Simulation summary

H interstitial defect in a low-density amorphous InGaZnO4 network (5.53 g cm⁻³), Zn–H–Ga bridge in charge state -1, Zn–H 1.64 Å, H–Ga 1.96 Å, min. H···O separation 2.56 Å / r2SCAN (remark: a learned potential made the glass; this method's wavenumbers just missed their lab check) / highest H vibrational frequency in the harmonic approximation: 1462 cm-1 / Bader charge of H: -0.44 e
Ti (space group P63/mmc), Cu migration by the vacancy mechanism, on Ti's site, paired with a vacancy of Ti / RPBE on r²SCAN geometries (remark: not checked against measurements) / activation energy for migration within the (001) plane: 0.76 eV / upper bound on the migration barrier for three-dimensional diffusion: 0.93 eV / highest transition-state energy among the impurity hops, referenced to the ground-state impurity–vacancy complex: 0.76 eV / impurity–vacancy binding energy (positive if attractive): 0.06 eV
NbPS (space group Immm), r2SCAN structure, axes a < b < c / r²SCAN + SOC + Boltzmann transport with a constant relaxation time (remark: the same calculation in r2SCAN missed its lab check on Hall coefficients for a constant mean free path; so anisotropic that a polycrystal's value can lie far from the mean) / ordinary Hall coefficient for B ∥ a and ω_cτ ≪ 1 at 295 K (R_H < 0 for electrons): 1.30 ×10⁻¹⁰ m³/C / initial slope dρ_H/dB of the ordinary Hall resistivity for B ∥ b at 295 K (negative if electron-like): -8.29 ×10⁻¹⁰ m³/C / low-field ordinary Hall coefficient R_H at 295 K for B ∥ c: -3.56 ×10⁻¹⁰ m³/C / ordinary Hall effect (OHE) coefficient averaged over orientations at 295 K (weak field, negative for electrons): -3.52 ×10⁻¹⁰ m³/C
4H-SiC (space group P63mc, #186), O_i–F_C center, 4H polytype, charge +1, on the C site with 4 Si at 1.89 Å, atom: O with 2 Si at 1.64 Å and 1 F at 2.07 Å, part of the defect / PBEsol ΔSCF on r²SCAN geometries (remark: such values missed their lab check) / O 1s BE shift referenced to the oxygen-on-carbon defect with charge +2: -2.35 eV
product complex for the gas-phase ligand-exchange reaction WF6 + Zn(C2H5)2 → W(C2H5)F5 + Zn(C2H5)F, in the singlet electronic state / ωB97X-D3(BJ) / d(Zn–F) for the bond formed by the reaction: 2.04 Å / MBO(Zn–F) for the bond formed during the reaction: 0.30
amorphous In-Ga-Zn oxide (In:Ga:Zn = 1:3:2), Zn atom (bonded to 4 O at 1.94 to 2.03 Å), defect-free, quenched sample 5 / HSE06 on r²SCAN geometries (remark: such values missed their lab check; a learned potential made the glass) / ⁶⁷Zn quadrupole coupling constant (C_Q): -14.5 MHz
HF-induced splitting of Si(OSiH3)2F-OSiH3 (SiO2 model cluster) at its Si–O bond with H3O⁺ as co-reactant under aqueous conditions, reactants plus 3 explicit H2O, preformed etchant complex conc. 1 M, associative mechanism / ωB97M-V/SMD//B3LYP-D4 (remark: this method missed its lab check) / G(reactant complex) − G(separated reactants) at 25 °C: 31.9 kJ mol⁻¹ / Gibbs free energy difference ΔG at 25 °C of transition state 1 (Si-F formation accompanied by H transfer) with respect to the sum of the isolated reactants: 63.3 kJ mol⁻¹ / Gibbs free energy of the first intermediate (adduct) relative to the separated reactants at 25 °C: 54.1 kJ mol⁻¹ / ΔG of TS2 vs. separated reactants (H transfer, 25 °C): 55.0 kJ mol⁻¹ / ΔG of the second intermediate vs. separated reactants (adduct, 25 °C): 49.6 kJ mol⁻¹ / Gibbs free energy change from the separated reactants to the product complex at 25 °C: 26.5 kJ mol⁻¹
SiMe3(NEt2) adsorbed on bare Mo(110), 0.89 intact molecules per nm² / r²SCAN+rVV10 / E_def,surf: 0.10 eV / adsorbate strain energy (distortion/interaction analysis): 0.44 eV / interaction energy of the strained adsorbate and surface in the distortion/interaction analysis: -1.71 eV / nonlocal dispersion contribution to the adsorption energy: -0.85 eV
electron-induced loss of a singly charged fluorine cation from gas-phase LuF3 leaving neutral LuF2 and 2 free electrons / PBE0-D3(BJ)//ωB97X-D3(BJ) (remark: not checked against measurements) / 0 K thermochemical limit for the reaction: 23.69 eV
Si-doped wurtzite GaN with Si on 6.25% of cation sites and charge-compensating vacancies on 2.08% of cation sites, zero stress, single Ga44Si3N48 SQS, lowest-energy unconstrained switching path found, 48 f.u. reversed / r2SCAN (remark: not checked against measurements) / switching barrier E_b: 92.2 meV per formula unit
Si(001) 2×1 surface without co-adsorbates, reaction Si2H5* → SiH2* + SiH3* (decomposition of an adsorbed fragment; the group's SiH3 moves to a surface Si atom that is three or more bonds from its site, and its Si atom bonds to a surface Si atom that is bonded to its site) at neighbouring atoms of two dimers in one row (Si-Si2H5 and Si-H), lateral cell area of 2.36 nm² / r²SCAN+rVV10 (remark: a bare dimer is flat rather than buckled in some state) / length of the shorter of the two new Si–Si bonds in the product: 2.32 Å / product r(Si–Si), max of 2 new bonds: 2.35 Å
an O vacancy with added N near the interface of amorphous SiO2 on amorphous InGaZnO4, 1.3 Å into the amorphous InGaZnO4 from interface 1 / HSE06 (remark: one site in one model) / net spin polarization N↑ − N↓ in charge state 0: 1 μ_B / shortest bond length of the N atom, to Ga, charge state 0: 1.905 Å / IAO-based partial atomic charge on N at total charge 0: -0.67 e / highest Hirshfeld atomic spin density, on N, q = 0: 0.82 μ_B